DFT results

zinc-blende CdTe (F-43m), Br on Te's site, charge +1, atom: Te with 4 Cd at 2.80 to 2.86 Å, 4.6 Å from the defect by PBEsol ΔSCF on r2SCAN geometries (remark: such values missed their lab check, which had only other elements) → Te 3d core-level shift relative to the perfect crystal 0.29 eV